Computed values

PBE0@PBE gives CGe2N4 in Aea2, No. 41 (cell parameters taken from Si2CN4) a computed band gap of 5.70 eV.